Relaxed structures from a DFT study of these cases, among others:
- the reaction OH(surface) + HCl(g) → Cl(surface) + H2O(g) on 4H-SiC(0001), with one OH on each top Si atom, after replacing 1.0 OH per nm² by Cl
- the reaction OH(surface) + 1/2 Cl2(g) → Cl(surface) + 1/2 O2(g) + 1/2 H2(g) on 4H-SiC(0001), with one OH on each top Si atom, after replacing 1.0 OH per nm² by Cl
- the removal of one surface atom as SiCl(g) on 4H-SiC(0001), with one OH on each top Si atom, after replacing 1.0 OH per nm² by Cl
- the removal of one surface atom as Si(g) on 4H-SiC(0001), with one OH on each top Si atom
- the reaction OH(surface) + HCl(g) → Cl(surface) + H2O(g) on 4H-SiC(0001), with one OH on each top Si atom, after replacing 3.1 OH per nm² by Cl
- the reaction OH(surface) + 1/2 Cl2(g) → Cl(surface) + 1/2 O2(g) + 1/2 H2(g) on 4H-SiC(0001), with one OH on each top Si atom, after replacing 3.1 OH per nm² by Cl
- the removal of one surface atom as SiCl(g) on 4H-SiC(0001), with one OH on each top Si atom, after replacing 3.1 OH per nm² by Cl
- the reaction OH(surface) + HCl(g) → Cl(surface) + H2O(g) on 4H-SiC(0001), with one OH on each top Si atom, after replacing 6.1 OH per nm² by Cl

They can include metastable forms and reference structures, such as a clean host or a free molecule. Learned potentials proposed many of the starting structures, and made any amorphous part.

The starting surface (C48H24O12Si48), relaxed in r2SCAN+rVV10 with the first 36 atoms held:
132
Lattice="10.6518 0 0 -5.3259 9.2248 0 0 0 31" pbc="T T F"
H 0 0 2
H 5.326 0 2
H 2.663 1.538 2
H 7.989 1.538 2
H 0 3.075 2
H 5.326 3.075 2
H -2.663 4.613 2
H 2.663 4.613 2
H 0 6.15 2
H 5.326 6.15 2
H -2.663 7.688 2
H 2.663 7.688 2
C 0 0 3.098
C 5.326 0 3.098
C 2.663 1.537 3.098
C 7.989 1.537 3.098
C 0 3.075 3.098
C 5.326 3.075 3.098
C -2.663 4.612 3.098
C 2.663 4.612 3.098
C 0 6.15 3.098
C 5.326 6.15 3.098
C -2.663 7.687 3.098
C 2.663 7.687 3.098
Si 3.551 0 3.729
Si 8.877 0 3.729
Si 0.888 1.537 3.729
Si 6.214 1.537 3.729
Si -1.775 3.075 3.729
Si 3.551 3.075 3.729
Si 0.888 4.612 3.729
Si 6.213 4.612 3.729
Si -1.775 6.15 3.729
Si 3.551 6.15 3.729
Si -4.438 7.687 3.729
Si 0.888 7.687 3.729
C 3.551 0.001 5.616
C 8.877 0.001 5.616
C 0.888 1.537 5.616
C 6.214 1.536 5.616
C -1.775 3.076 5.616
C 3.551 3.076 5.616
C 0.888 4.612 5.616
C 6.214 4.612 5.616
C -1.775 6.151 5.616
C 3.551 6.151 5.616
C -4.438 7.686 5.616
C 0.888 7.686 5.616
Si 2.663 1.539 6.245
Si 7.989 1.539 6.245
Si 0 3.074 6.245
Si 5.326 3.074 6.245
Si -2.663 4.614 6.245
Si 2.663 4.614 6.245
Si 0 6.148 6.245
Si 5.326 6.149 6.245
Si -2.663 7.689 6.245
Si 2.663 7.689 6.245
Si -5.326 9.223 6.245
Si 0 9.223 6.245
C 2.663 1.542 8.128
C 7.989 1.542 8.128
C 0 3.071 8.128
C 5.326 3.071 8.128
C -2.663 4.617 8.128
C 2.663 4.617 8.128
C 0 6.146 8.128
C 5.326 6.146 8.128
C -2.663 7.692 8.128
C 2.663 7.691 8.128
C 0 9.221 8.128
C 5.326 9.221 8.128
Si 1.776 0.006 8.763
Si 7.101 0.006 8.763
Si 4.438 1.531 8.763
Si 9.764 1.532 8.763
Si 1.775 3.081 8.763
Si 7.101 3.081 8.763
Si -0.887 4.606 8.763
Si 4.438 4.606 8.763
Si -3.551 6.156 8.763
Si 1.775 6.156 8.763
Si -0.888 7.681 8.763
Si 4.438 7.681 8.763
C 1.781 0.016 10.655
C 7.107 0.016 10.654
C 4.444 1.522 10.654
C 9.77 1.522 10.654
C 1.781 3.091 10.655
C 7.106 3.091 10.655
C -0.882 4.596 10.655
C 4.444 4.597 10.654
C -3.545 6.166 10.654
C 1.781 6.166 10.655
C -0.882 7.671 10.655
C 4.444 7.671 10.655
Si 2.675 1.556 11.264
Si 8.001 1.556 11.263
Si 0.012 3.056 11.264
Si 5.338 3.056 11.264
Si -2.651 4.631 11.263
Si 2.675 4.632 11.263
Si 0.012 6.131 11.264
Si 5.338 6.131 11.264
Si -2.651 7.707 11.264
Si 2.675 7.706 11.264
Si -5.314 9.206 11.263
Si 0.012 9.206 11.263
O 2.78 1.632 12.912
O 8.105 1.632 12.912
O 0.113 2.979 12.913
O 5.438 2.981 12.912
O -2.55 4.707 12.912
O 2.778 4.707 12.912
O 0.115 6.055 12.912
O 5.44 6.055 12.912
O -2.55 7.781 12.912
O 2.778 7.782 12.912
O -5.211 9.13 12.912
O 0.116 9.132 12.912
H 1.982 1.997 13.325
H 7.307 1.999 13.324
H -0.685 2.609 13.321
H 4.639 2.61 13.321
H 1.981 5.077 13.322
H 7.305 5.078 13.321
H -0.683 5.686 13.323
H 4.643 5.682 13.322
H -3.35 8.149 13.321
H 1.98 8.151 13.323
H -0.683 8.767 13.325
H 4.643 8.76 13.322

The surface at one coverage (C48ClH23O11Si48), relaxed in r2SCAN+rVV10 with the first 36 atoms held:
131
Lattice="10.6518 0 0 -5.3259 9.2248 0 0 0 31" pbc="T T F"
H 0 0 2
H 5.326 0 2
H 2.663 1.538 2
H 7.989 1.538 2
H 0 3.075 2
H 5.326 3.075 2
H -2.663 4.613 2
H 2.663 4.613 2
H 0 6.15 2
H 5.326 6.15 2
H -2.663 7.688 2
H 2.663 7.688 2
C 0 0 3.098
C 5.326 0 3.098
C 2.663 1.537 3.098
C 7.989 1.537 3.098
C 0 3.075 3.098
C 5.326 3.075 3.098
C -2.663 4.612 3.098
C 2.663 4.612 3.098
C 0 6.15 3.098
C 5.326 6.15 3.098
C -2.663 7.687 3.098
C 2.663 7.687 3.098
Si 3.551 0 3.729
Si 8.877 0 3.729
Si 0.888 1.537 3.729
Si 6.214 1.537 3.729
Si -1.775 3.075 3.729
Si 3.551 3.075 3.729
Si 0.888 4.612 3.729
Si 6.213 4.612 3.729
Si -1.775 6.15 3.729
Si 3.551 6.15 3.729
Si -4.438 7.687 3.729
Si 0.888 7.687 3.729
C 3.55 -0.001 5.616
C 8.876 0.002 5.615
C 0.887 1.538 5.615
C 6.214 1.536 5.616
C -1.776 3.077 5.618
C 3.552 3.075 5.616
C 0.888 4.611 5.616
C 6.215 4.611 5.618
C -1.776 6.15 5.618
C 3.552 6.15 5.616
C -4.438 7.686 5.617
C 0.887 7.685 5.615
Si 0 0 6.243
Si 2.663 1.538 6.243
Si 7.989 1.54 6.245
Si 0 3.075 6.246
Si 5.327 3.074 6.246
Si -2.663 4.614 6.249
Si 2.665 4.613 6.243
Si 0 6.148 6.245
Si 5.328 6.148 6.247
Si -2.664 7.687 6.247
Si 2.663 7.689 6.241
Si -0.001 9.223 6.243
C 2.663 1.54 8.124
C 7.988 1.542 8.129
C -0.001 3.072 8.13
C 5.328 3.071 8.13
C -2.663 4.616 8.139
C 2.665 4.615 8.124
C 0 6.145 8.128
C 5.328 6.146 8.131
C -2.664 7.688 8.133
C 2.663 7.691 8.12
C -5.326 9.223 8.124
C -0.001 9.22 8.124
Si 1.774 0.006 8.762
Si 7.1 0.003 8.758
Si 4.438 1.531 8.76
Si 9.764 1.531 8.764
Si 1.777 3.08 8.76
Si 7.101 3.078 8.768
Si -0.885 4.608 8.768
Si 4.439 4.607 8.767
Si -3.552 6.155 8.776
Si 1.779 6.154 8.756
Si -0.887 7.681 8.763
Si 4.438 7.684 8.758
C 7.103 0.01 10.644
C 4.442 1.52 10.646
C 1.781 3.088 10.647
C 1.787 6.162 10.641
C 4.441 7.677 10.639
C 1.779 0.014 10.651
C 9.768 1.521 10.655
C 7.104 3.082 10.671
C -0.879 4.6 10.671
C 4.444 4.596 10.656
C -3.55 6.163 10.686
C -0.881 7.671 10.653
Si 8 1.538 11.266
Si 2.675 1.554 11.259
Si 0.019 3.048 11.266
Si 5.326 3.053 11.274
Si -2.656 4.621 11.255
Si 2.674 4.627 11.26
Si 0.028 6.141 11.262
Si 5.315 6.139 11.284
Si -2.646 7.713 11.27
Si 2.676 7.704 11.256
Si 0.012 9.209 11.259
Si 5.337 9.202 11.263
O 2.782 1.633 12.906
O 8.096 1.567 12.913
O 0.153 2.951 12.911
O 5.398 2.958 12.915
O 2.758 4.694 12.908
O 0.198 6.098 12.906
O 5.323 6.142 12.918
O -2.503 7.809 12.911
O 2.77 7.773 12.902
O -5.215 9.125 12.909
O 0.116 9.145 12.906
H 7.291 1.895 13.341
H 1.986 2.006 13.316
H -0.623 2.561 13.34
H 4.592 2.585 13.307
Cl -2.593 4.65 13.346
H 1.969 5.095 13.307
H 4.563 5.696 13.32
H 1.971 8.142 13.31
H 4.664 8.701 13.314
H -0.694 8.809 13.32
H -0.594 5.823 13.39
H -3.321 8.068 13.36

The surface at one coverage (C48ClH23O11Si48), relaxed in r2SCAN+rVV10 with the first 36 atoms held:
131
Lattice="10.6518 0 0 -5.3259 9.2248 0 0 0 31" pbc="T T F"
H 0 0 2
H 5.326 0 2
H 2.663 1.538 2
H 7.989 1.538 2
H 0 3.075 2
H 5.326 3.075 2
H -2.663 4.613 2
H 2.663 4.613 2
H 0 6.15 2
H 5.326 6.15 2
H -2.663 7.688 2
H 2.663 7.688 2
C 0 0 3.098
C 5.326 0 3.098
C 2.663 1.537 3.098
C 7.989 1.537 3.098
C 0 3.075 3.098
C 5.326 3.075 3.098
C -2.663 4.612 3.098
C 2.663 4.612 3.098
C 0 6.15 3.098
C 5.326 6.15 3.098
C -2.663 7.687 3.098
C 2.663 7.687 3.098
Si 3.551 0 3.729
Si 8.877 0 3.729
Si 0.888 1.537 3.729
Si 6.214 1.537 3.729
Si -1.775 3.075 3.729
Si 3.551 3.075 3.729
Si 0.888 4.612 3.729
Si 6.213 4.612 3.729
Si -1.775 6.15 3.729
Si 3.551 6.15 3.729
Si -4.438 7.687 3.729
Si 0.888 7.687 3.729
C 3.55 -0.001 5.617
C 8.876 0.002 5.616
C 0.887 1.538 5.616
C 6.213 1.536 5.617
C -1.776 3.077 5.618
C 3.552 3.075 5.616
C 0.888 4.612 5.617
C 6.215 4.612 5.618
C -1.776 6.15 5.618
C 3.552 6.151 5.616
C -4.438 7.686 5.617
C 0.887 7.686 5.615
Si 0 0 6.244
Si 2.663 1.538 6.244
Si 7.988 1.54 6.246
Si -0.001 3.075 6.246
Si 5.327 3.074 6.246
Si -2.663 4.614 6.25
Si 2.665 4.613 6.244
Si 0 6.148 6.245
Si 5.327 6.148 6.247
Si -2.664 7.687 6.248
Si 2.663 7.689 6.242
Si -0.001 9.223 6.243
C 2.663 1.541 8.125
C 7.988 1.542 8.13
C -0.001 3.073 8.131
C 5.327 3.071 8.131
C -2.663 4.617 8.14
C 2.665 4.615 8.125
C 0 6.146 8.129
C 5.328 6.146 8.132
C -2.664 7.689 8.134
C 2.663 7.691 8.121
C -5.326 9.223 8.125
C -0.001 9.22 8.124
Si 1.774 0.006 8.763
Si 7.1 0.003 8.758
Si 4.437 1.531 8.76
Si 9.764 1.532 8.764
Si 1.777 3.08 8.76
Si 7.1 3.078 8.769
Si -0.885 4.609 8.769
Si 4.439 4.607 8.767
Si -3.553 6.155 8.777
Si 1.779 6.155 8.757
Si -0.887 7.682 8.763
Si 4.438 7.685 8.759
C 7.104 0.01 10.645
C 4.442 1.521 10.647
C 1.782 3.088 10.648
C 1.787 6.162 10.642
C 4.441 7.678 10.64
C 1.779 0.014 10.653
C 9.768 1.522 10.655
C 7.104 3.083 10.672
C -0.879 4.601 10.673
C 4.444 4.597 10.657
C -3.55 6.164 10.686
C -0.881 7.673 10.654
Si 8.001 1.538 11.267
Si 2.675 1.554 11.26
Si 0.019 3.049 11.268
Si 5.326 3.054 11.275
Si -2.656 4.622 11.257
Si 2.674 4.628 11.262
Si 0.028 6.143 11.263
Si 5.316 6.14 11.285
Si -2.646 7.713 11.271
Si 2.677 7.704 11.257
Si 0.012 9.21 11.26
Si 5.336 9.203 11.264
O 2.784 1.632 12.908
O 8.1 1.568 12.914
O 0.153 2.951 12.913
O 5.398 2.958 12.917
O 2.759 4.696 12.91
O 0.2 6.102 12.907
O 5.325 6.143 12.92
O -2.502 7.805 12.913
O 2.772 7.774 12.903
O -5.218 9.129 12.91
O 0.119 9.148 12.908
H 7.291 1.886 13.344
H 1.983 1.991 13.321
H -0.626 2.566 13.341
H 4.588 2.595 13.31
Cl -2.593 4.649 13.348
H 1.966 5.084 13.311
H 4.555 5.715 13.321
H 1.969 8.13 13.313
H 4.654 8.717 13.316
H -0.696 8.827 13.326
H -0.598 5.853 13.396
H -3.325 8.04 13.367

The surface at one coverage (C48Cl3H21O9Si48), relaxed in r2SCAN+rVV10 with the first 36 atoms held:
129
Lattice="10.6518 0 0 -5.3259 9.2248 0 0 0 31" pbc="T T F"
H 0 0 2
H 5.326 0 2
H 2.663 1.538 2
H 7.989 1.538 2
H 0 3.075 2
H 5.326 3.075 2
H -2.663 4.613 2
H 2.663 4.613 2
H 0 6.15 2
H 5.326 6.15 2
H -2.663 7.688 2
H 2.663 7.688 2
C 0 0 3.098
C 5.326 0 3.098
C 2.663 1.537 3.098
C 7.989 1.537 3.098
C 0 3.075 3.098
C 5.326 3.075 3.098
C -2.663 4.612 3.098
C 2.663 4.612 3.098
C 0 6.15 3.098
C 5.326 6.15 3.098
C -2.663 7.687 3.098
C 2.663 7.687 3.098
Si 3.551 0 3.729
Si 8.877 0 3.729
Si 0.888 1.537 3.729
Si 6.214 1.537 3.729
Si -1.775 3.075 3.729
Si 3.551 3.075 3.729
Si 0.888 4.612 3.729
Si 6.213 4.612 3.729
Si -1.775 6.15 3.729
Si 3.551 6.15 3.729
Si -4.438 7.687 3.729
Si 0.888 7.687 3.729
C 8.877 0.001 5.617
C 0.888 1.538 5.616
C 6.214 1.537 5.617
C 3.551 3.074 5.615
C 8.875 3.075 5.616
C 0.887 4.612 5.615
C 6.213 4.612 5.617
C -1.777 6.15 5.616
C 3.551 6.151 5.615
C -4.438 7.688 5.617
C 0.888 7.687 5.616
C -1.774 9.223 5.617
Si 0.001 0.001 6.246
Si 2.664 1.536 6.244
Si 7.989 1.538 6.248
Si -0.002 3.075 6.243
Si 5.326 3.075 6.246
Si -2.664 4.612 6.245
Si 2.664 4.612 6.24
Si -0.002 6.15 6.243
Si 5.326 6.15 6.246
Si -2.663 7.687 6.248
Si 2.664 7.689 6.244
Si 0.001 9.224 6.246
C 0.002 0.001 8.13
C 2.664 1.536 8.126
C 7.988 1.538 8.134
C -0.002 3.074 8.125
C 5.325 3.074 8.13
C -2.663 4.612 8.129
C 2.664 4.612 8.117
C 5.325 6.15 8.13
C -0.002 6.15 8.125
C -2.663 7.686 8.134
C 2.664 7.689 8.126
C 0.003 9.223 8.13
Si 1.778 0.001 8.771
Si -0.887 1.536 8.766
Si 4.439 1.535 8.763
Si 1.776 3.077 8.752
Si 7.099 3.077 8.767
Si -0.888 4.612 8.761
Si 4.435 4.612 8.766
Si 1.776 6.148 8.752
Si 7.099 6.147 8.767
Si -0.887 7.688 8.766
Si 4.439 7.689 8.763
Si 1.777 9.223 8.771
C 1.779 3.079 10.628
C 1.78 6.145 10.628
C 1.785 0.002 10.669
C -0.883 1.537 10.664
C 4.443 1.533 10.654
C 7.101 3.078 10.661
C -0.882 4.612 10.658
C 4.438 4.612 10.656
C 7.101 6.146 10.661
C -0.883 7.686 10.664
C 4.443 7.691 10.654
C 1.785 9.222 10.669
Si 5.335 0 11.258
Si 7.997 1.543 11.282
Si 2.674 1.556 11.27
Si 0.024 3.074 11.256
Si 5.327 3.076 11.277
Si -2.656 4.612 11.252
Si 2.668 4.612 11.26
Si 5.326 6.147 11.278
Si 0.024 6.15 11.255
Si -2.654 7.681 11.281
Si 2.674 7.669 11.269
Si -5.317 9.224 11.258
O 8.102 1.612 12.913
O 2.786 1.659 12.903
O 5.415 3.028 12.91
O 0.193 3.063 12.898
O 2.733 4.613 12.899
O 0.191 6.161 12.898
O 5.411 6.194 12.91
O -2.543 7.614 12.912
O 2.789 7.568 12.902
Cl 0.055 0.011 13.331
H 1.968 1.941 13.336
H 4.58 2.794 13.342
Cl -2.59 4.613 13.333
H 1.869 4.624 13.332
H 4.574 6.425 13.341
H 1.966 7.313 13.342
Cl 0.055 9.213 13.331
H 7.294 1.908 13.357
H -0.613 2.839 13.384
H -0.616 6.389 13.382
H -3.355 7.345 13.365

The surface at one coverage (C48Cl6H18O6Si48), relaxed in r2SCAN+rVV10 with the first 36 atoms held:
126
Lattice="10.6518 0 0 -5.3259 9.2248 0 0 0 31" pbc="T T F"
H 0 0 2
H 5.326 0 2
H 2.663 1.538 2
H 7.989 1.538 2
H 0 3.075 2
H 5.326 3.075 2
H -2.663 4.613 2
H 2.663 4.613 2
H 0 6.15 2
H 5.326 6.15 2
H -2.663 7.688 2
H 2.663 7.688 2
C 0 0 3.098
C 5.326 0 3.098
C 2.663 1.537 3.098
C 7.989 1.537 3.098
C 0 3.075 3.098
C 5.326 3.075 3.098
C -2.663 4.612 3.098
C 2.663 4.612 3.098
C 0 6.15 3.098
C 5.326 6.15 3.098
C -2.663 7.687 3.098
C 2.663 7.687 3.098
Si 3.551 0 3.729
Si 8.877 0 3.729
Si 0.888 1.537 3.729
Si 6.214 1.537 3.729
Si -1.775 3.075 3.729
Si 3.551 3.075 3.729
Si 0.888 4.612 3.729
Si 6.213 4.612 3.729
Si -1.775 6.15 3.729
Si 3.551 6.15 3.729
Si -4.438 7.687 3.729
Si 0.888 7.687 3.729
C 3.551 -0.001 5.619
C 8.878 0 5.615
C 0.888 1.538 5.616
C 6.212 1.535 5.616
C -1.776 3.075 5.615
C 3.55 3.075 5.616
C 0.886 4.614 5.615
C 6.213 4.611 5.615
C -1.776 6.15 5.618
C 3.551 6.15 5.615
C -4.436 7.687 5.616
C 0.887 7.688 5.618
Si 0.003 0 6.243
Si 2.663 1.538 6.247
Si 7.988 1.536 6.242
Si 0 3.077 6.243
Si 5.325 3.072 6.243
Si -2.664 4.612 6.245
Si 2.661 4.613 6.243
Si -0.001 6.151 6.247
Si 5.328 6.15 6.242
Si 2.664 7.688 6.245
Si -2.662 7.687 6.25
Si 0 9.224 6.25
C 0.004 0 8.125
C 2.663 1.538 8.132
C 7.987 1.535 8.121
C 0 3.077 8.123
C 5.324 3.071 8.125
C 2.661 4.614 8.123
C 7.987 4.611 8.129
C 5.328 6.15 8.121
C -0.001 6.151 8.131
C -2.661 7.687 8.14
C 2.665 7.688 8.129
C -0.001 9.223 8.14
Si 1.777 0.002 8.771
Si 7.104 0.001 8.768
Si -0.888 1.538 8.751
Si 4.436 1.537 8.772
Si 1.774 3.077 8.763
Si 7.099 3.07 8.758
Si -0.889 4.613 8.763
Si 4.438 4.613 8.751
Si 7.099 6.148 8.768
Si 1.775 6.151 8.763
Si -0.886 7.685 8.78
Si 4.443 7.686 8.758
C -0.886 1.54 10.628
C 7.097 3.066 10.646
C 4.435 4.611 10.628
C 4.448 7.686 10.646
C 1.775 0.002 10.672
C 4.436 1.538 10.672
C 1.771 3.081 10.655
C -0.892 4.614 10.652
C 7.099 6.142 10.667
C 1.776 6.154 10.652
C -0.886 7.683 10.69
C 1.783 9.223 10.667
Si 5.334 0.005 11.289
Si 10.639 0.003 11.264
Si 8.001 1.54 11.252
Si 2.655 1.55 11.268
Si -0.005 3.076 11.27
Si 5.329 3.087 11.264
Si 2.664 4.617 11.27
Si 7.991 4.596 11.273
Si 0.009 6.134 11.276
Si 5.317 6.14 11.252
Si -2.671 7.682 11.288
Si 2.675 7.677 11.273
O -0.004 3.012 12.9
O 5.434 3.162 12.895
O -2.571 4.517 12.903
O 2.72 4.584 12.9
O 2.699 7.56 12.903
O 5.196 9.174 12.895
Cl 5.372 0.023 13.321
H 0.027 0.79 13.348
Cl 8.051 1.549 13.319
Cl 2.601 1.644 13.319
H -0.735 3.486 13.322
H 4.628 3.452 13.347
H 7.275 4.199 13.336
H 2.67 5.454 13.323
Cl 0.07 6.029 13.324
Cl 5.284 6.102 13.319
Cl -2.706 7.658 13.321
H 3.377 8.098 13.337

The surface at one coverage (C48Cl9H15O3Si48), relaxed in r2SCAN+rVV10 with the first 36 atoms held:
123
Lattice="10.6518 0 0 -5.3259 9.2248 0 0 0 31" pbc="T T F"
H 0 0 2
H 5.326 0 2
H 2.663 1.538 2
H 7.989 1.538 2
H 0 3.075 2
H 5.326 3.075 2
H -2.663 4.613 2
H 2.663 4.613 2
H 0 6.15 2
H 5.326 6.15 2
H -2.663 7.688 2
H 2.663 7.688 2
C 0 0 3.098
C 5.326 0 3.098
C 2.663 1.537 3.098
C 7.989 1.537 3.098
C 0 3.075 3.098
C 5.326 3.075 3.098
C -2.663 4.612 3.098
C 2.663 4.612 3.098
C 0 6.15 3.098
C 5.326 6.15 3.098
C -2.663 7.687 3.098
C 2.663 7.687 3.098
Si 3.551 0 3.729
Si 8.877 0 3.729
Si 0.888 1.537 3.729
Si 6.214 1.537 3.729
Si -1.775 3.075 3.729
Si 3.551 3.075 3.729
Si 0.888 4.612 3.729
Si 6.213 4.612 3.729
Si -1.775 6.15 3.729
Si 3.551 6.15 3.729
Si -4.438 7.687 3.729
Si 0.888 7.687 3.729
C 3.552 -0.001 5.616
C 8.877 0.001 5.617
C 0.889 1.536 5.615
C 6.213 1.538 5.617
C 3.552 3.075 5.617
C 8.875 3.074 5.615
C 0.889 4.612 5.615
C 6.212 4.612 5.617
C -1.776 6.149 5.615
C 3.551 6.152 5.616
C -4.439 7.686 5.617
C 0.889 7.689 5.616
Si 0 -0.001 6.246
Si 5.327 0.002 6.246
Si 2.664 1.536 6.245
Si 7.987 1.537 6.247
Si 0 3.074 6.241
Si 5.326 3.075 6.249
Si 2.665 4.614 6.244
Si 7.986 4.611 6.243
Si 5.325 6.149 6.247
Si 0.001 6.151 6.242
Si -2.663 7.687 6.244
Si 2.664 7.689 6.246
C 5.328 0.002 8.133
C 2.665 1.536 8.129
C 7.987 1.536 8.133
C 0 3.073 8.119
C 5.327 3.073 8.139
C 2.666 4.614 8.125
C 7.985 4.611 8.125
C 5.324 6.148 8.133
C 0 6.151 8.123
C -2.664 7.687 8.127
C 2.664 7.689 8.132
C 5.325 9.223 8.131
Si -0.889 4.611 8.745
Si 1.774 0 8.76
Si -0.888 1.538 8.758
Si 4.437 1.537 8.767
Si 1.776 3.077 8.75
Si 7.104 3.074 8.768
Si 4.438 4.611 8.768
Si 1.776 6.149 8.755
Si 7.1 6.149 8.758
Si -0.887 7.689 8.754
Si 4.439 7.686 8.765
Si 1.776 9.223 8.769
C 1.771 0.002 10.649
C -0.886 1.538 10.639
C 1.775 3.079 10.623
C -0.889 4.612 10.618
C 1.774 6.145 10.639
C -3.548 6.15 10.646
C -0.89 7.689 10.638
C 4.436 1.536 10.666
C 7.108 3.072 10.667
C 4.441 4.607 10.666
C 4.439 7.683 10.661
C 1.776 9.217 10.67
Si 0.882 4.602 11.248
Si -1.765 6.139 11.25
Si 8.888 0.005 11.275
Si 0.892 1.548 11.27
Si 6.216 1.534 11.281
Si -1.755 3.079 11.262
Si 3.532 3.073 11.272
Si 6.223 4.615 11.277
Si 3.543 6.143 11.273
Si -4.433 7.687 11.262
Si 0.882 7.67 11.262
Si -1.782 9.219 11.259
O 0.937 1.527 12.885
O 0.873 4.489 12.874
O -1.649 6.032 12.872
Cl 8.938 0.019 13.301
Cl 6.223 1.522 13.309
H 0.866 2.39 13.315
Cl 3.45 3.05 13.305
Cl -1.652 3.113 13.307
Cl 6.277 4.622 13.306
H 0.194 5.024 13.31
Cl 3.512 6.109 13.3
Cl 0.846 7.567 13.305
Cl -4.39 7.687 13.3
Cl -1.793 9.17 13.306
H -1.928 6.805 13.381

The surface at one coverage (C48Cl12H12Si48), relaxed in r2SCAN+rVV10 with the first 36 atoms held:
120
Lattice="10.6518 0 0 -5.3259 9.2248 0 0 0 31" pbc="T T F"
H 0 0 2
H 5.326 0 2
H 2.663 1.538 2
H 7.989 1.538 2
H 0 3.075 2
H 5.326 3.075 2
H -2.663 4.613 2
H 2.663 4.613 2
H 0 6.15 2
H 5.326 6.15 2
H -2.663 7.688 2
H 2.663 7.688 2
C 0 0 3.098
C 5.326 0 3.098
C 2.663 1.537 3.098
C 7.989 1.537 3.098
C 0 3.075 3.098
C 5.326 3.075 3.098
C -2.663 4.612 3.098
C 2.663 4.612 3.098
C 0 6.15 3.098
C 5.326 6.15 3.098
C -2.663 7.687 3.098
C 2.663 7.687 3.098
Si 3.551 0 3.729
Si 8.877 0 3.729
Si 0.888 1.537 3.729
Si 6.214 1.537 3.729
Si -1.775 3.075 3.729
Si 3.551 3.075 3.729
Si 0.888 4.612 3.729
Si 6.213 4.612 3.729
Si -1.775 6.15 3.729
Si 3.551 6.15 3.729
Si -4.438 7.687 3.729
Si 0.888 7.687 3.729
C 3.551 0 5.617
C 8.877 0 5.617
C 0.888 1.537 5.617
C 6.214 1.537 5.617
C -1.775 3.075 5.617
C 3.551 3.075 5.617
C 0.888 4.612 5.617
C 6.213 4.612 5.617
C -1.775 6.15 5.617
C 3.551 6.15 5.617
C -4.438 7.687 5.617
C 0.888 7.687 5.617
Si 0 0 6.246
Si 5.326 0 6.246
Si 2.663 1.537 6.246
Si 7.989 1.537 6.246
Si 0 3.075 6.246
Si 5.326 3.075 6.246
Si -2.663 4.612 6.246
Si 2.663 4.612 6.246
Si 0 6.15 6.246
Si 5.326 6.15 6.246
Si -2.663 7.687 6.246
Si 2.663 7.687 6.246
C 0 0 8.129
C 5.326 0 8.129
C 2.663 1.537 8.129
C 7.989 1.537 8.129
C 0 3.075 8.129
C 5.326 3.075 8.129
C -2.663 4.612 8.129
C 2.663 4.612 8.129
C 0 6.15 8.129
C 5.326 6.15 8.129
C -2.663 7.687 8.129
C 2.663 7.687 8.129
Si 1.775 0 8.759
Si 7.101 0 8.759
Si -0.888 1.537 8.759
Si 4.438 1.537 8.759
Si 1.775 3.075 8.759
Si 7.101 3.075 8.759
Si -0.888 4.612 8.759
Si 4.438 4.612 8.759
Si -3.551 6.15 8.759
Si 1.775 6.15 8.759
Si -0.888 7.687 8.759
Si 4.438 7.687 8.759
C 1.775 0 10.647
C 7.101 0 10.647
C -0.888 1.537 10.647
C 4.438 1.537 10.647
C 1.775 3.075 10.647
C 7.101 3.075 10.647
C -0.888 4.612 10.647
C 4.438 4.612 10.647
C -3.551 6.149 10.647
C 1.775 6.149 10.647
C -0.888 7.687 10.647
C 4.438 7.687 10.647
Si 3.55 0 11.267
Si 8.876 0 11.267
Si 0.887 1.537 11.267
Si 6.213 1.537 11.267
Si -1.776 3.075 11.267
Si 3.55 3.075 11.267
Si 0.887 4.612 11.267
Si 6.213 4.612 11.267
Si -1.776 6.149 11.267
Si 3.55 6.149 11.267
Si -4.439 7.687 11.267
Si 0.887 7.687 11.267
Cl 8.876 0 13.289
Cl 0.888 1.538 13.289
Cl 6.214 1.536 13.289
Cl -1.775 3.074 13.289
Cl 3.55 3.075 13.289
Cl 0.888 4.611 13.289
Cl 6.214 4.612 13.289
Cl -1.776 6.149 13.289
Cl 3.551 6.149 13.289
Cl -4.437 7.686 13.289
Cl 0.888 7.687 13.289
Cl -1.775 9.224 13.289
